Simulation summary

## RbCa2Mo2O8(OH)·H2O (P1)
DFT-HSE06 results
calculated lowest direct bandgap: 5.18 eV
calculated energy gap including spin-orbit interaction: 5.17 eV
density ρ: 3.25 g/cm^3
energy relative to competing phases: 31 meV per atom